First-principles data

| Formula | Case | Functional | Remark | Result |
|---|---|---|---|---|
| amorphous In-Zn-O with In:Zn = 2:1 | Zn atom (bonded to 4 O at 1.95 to 2.00 Å), no defects, quench #2 | HSE06 on r2SCAN geometries | such values missed their lab check; a learned potential made the glass | ⁶⁷Zn quadrupole coupling constant (C_Q) -18.8 MHz |
| reduced-density amorphous InGaZnO4 (ρ = 5.53 g cm⁻³) | Zn atom (bonded to 3 O at 1.79 to 1.93 Å), no defects, quench #3 | LAK on r2SCAN geometries | such values missed their lab check; a learned potential made the glass | ⁶⁷Zn quadrupole coupling constant (C_Q) 52.2 MHz |
| amorphous InGaZnO_x (In/Ga/Zn molar ratio 1/4/1) | Zn atom (bonded to 5 O; 3.82 Å from the defect) at an O vacancy holding two H (charge +2; as one H on metal and a hydroxyl; the missing O was bonded to 3 Ga; nearest metals Ga at 1.8 Å, Ga at 2.4 Å, Ga at 2.8 Å, Ga at 2.9 Å and Ga at 3.1 Å) | r²SCAN | such values missed their lab check; a learned potential made the glass | ⁶⁷Zn quadrupole coupling constant (C_Q) -5.8 MHz; quadrupolar asymmetry parameter ηQ 0.24 |
| amorphous In-Zn-O with In:Zn = 1:2 | Zn atom (bonded to 4 O; 3.55 Å from the defect) at an O vacancy (charge 0; the missing O was bonded to 2 In and 2 Zn; nearest metals Zn at 1.7 Å, In at 1.8 Å, In at 2.1 Å, Zn at 2.9 Å and Zn at 3.5 Å) | r²SCAN | such values missed their lab check; a learned potential made the glass; it may ionize in a larger cell | ⁶⁷Zn quadrupole coupling constant (C_Q) 27.5 MHz; quadrupolar asymmetry parameter ηQ 0.49 |